DFT results

Calculations on the 24 In atoms in amorphous InGaZnO$_4$ (a-InGaZnO$_4$) (quenched sample no. 5, free of defects) with LAK on r²SCAN geometries (remark: such values missed their lab check, which had only other elements; a learned potential made the glass) yield a site-averaged absolute value of C_Q for ¹¹⁵In (all In sites) of 183 MHz, a mean abs(C_Q) of ¹¹⁵In (12 sites, In–O CN = 5) of 176 MHz and a mean abs(C_Q) of ¹¹⁵In (11 sites, In–O CN = 6) of 186 MHz.